Simulation summary

At the LAK level, ZnScAlO4 (space group Imma, No. 74) (remark: doubtful: it includes the strain energy of another functional's geometry) shows a formation enthalpy of -3.06 eV per atom.
At the DFT (PBEsol) level, In3GaSb4 (space group Amm2) shows a bulk modulus B of 44 GPa.
At the DFT (PBEsol) level, ordered Ga0.75Al0.25P0.5Sb0.5 (space group Amm2, No. 38) shows a formation enthalpy of -0.21 eV per atom.
According to PBE+U, Gd3MnB7 (space group Cmcm, No. 63) has a length of lattice vector a of 3.450 Å, a unit cell dimension b of 16.01 Å and a unit cell dimension c of 9.413 Å.
According to SevenNet-0 (machine-learned potential), Al3NbO7 (space group Cmmm) has a volume of 10.9 Å3/atom.
At the PBE+D3(BJ) level, ordered CdSe0.5Te0.5 (space group P3m1, No. 156) shows a polycrystalline shear modulus in the Voigt-Reuss-Hill approximation of 12.66 GPa, a Young's modulus (Voigt–Reuss–Hill average) of 34.71 GPa and a ΔE relative to R3m of 3.42 meV per atom.
At the MACE-MPA-0 (machine-learned potential) level, Pt5CoSi2Ge (space group Pm, No. 6) (biaxially strained by +1% in the (001) plane) shows a strain energy of 1.935 meV per atom and a mean in-plane stress σ_∥ (positive = tensile) of 2.099 GPa.
According to DFT (PBE), ordered Al0.5InGa0.5NAs (space group P2, No. 3) (+1.6% [010] uniaxial strain) has a length of lattice vector a of 5.278 Å, a unit cell dimension b of 5.436 Å, a unit cell dimension c of 5.365 Å, a theoretical density of 5.440 g/cm³, an average nearest-neighbour interatomic distance of 2.184 Å and a minimum distance from In to its nearest neighbors of 2.323 Å.